Within r2SCAN+rVV10, La2PSe (space group R-3m) is found to have a heat of formation of -2.13 eV per atom.
Cs3Pm2ErTe6 (space group C2/m) was studied in r2SCAN+rVV10, where its heat of formation equals -1.67 eV per atom.
Within r2SCAN+rVV10, Ba2SnSbAs (space group P2_1/m) is found to have a heat of formation of -1.00 eV per atom.
LaZnTl (space group P6_3/mmc) was studied in r2SCAN meta-GGA, where its heat of formation equals -0.46 eV per atom.
Sc6IrBi2 (space group P-62m) was studied in r2SCAN meta-GGA, where its heat of formation equals -0.73 eV per atom.
Within r2SCAN meta-GGA, NaTmGe2O6 (space group C2/c) is found to have a heat of formation of -2.47 eV per atom.
Within r2SCAN+rVV10, TlCuMnTe2Se (space group P2_1/m) is found to have a heat of formation of -0.39 eV per atom.
C10H10CuN6O6 (space group P-1) was studied in r2SCAN+rVV10, where its heat of formation equals -0.15 eV per atom.
Within r2SCAN meta-GGA, Y6CoIn2 (space group Fm-3m) is found to have a heat of formation of -0.29 eV per atom.
Within r2SCAN+rVV10, Fr2LiEuI6 (space group Fm-3m) is found to have a heat of formation of -1.55 eV per atom.
Within r2SCAN+rVV10, Fr2PaTe3 (space group C2/m) is found to have a heat of formation of -1.20 eV per atom.
Within r2SCAN meta-GGA, Li3LuS3 (space group R-3) is found to have a heat of formation of -1.81 eV per atom.
Na2CuNiF7 (space group Imma) was studied in r2SCAN+U, where its heat of formation equals -2.39 eV per atom.
Within r2SCAN meta-GGA, Li2SrCu2Sb2 (space group R-3m) is found to have a heat of formation of -0.64 eV per atom.
Within r2SCAN meta-GGA, SrPd4Ag (space group F-43m) is found to have a heat of formation of -0.34 eV per atom.
YRu (space group Pm-3m) was studied in r2SCAN meta-GGA, where its heat of formation equals -0.29 eV per atom.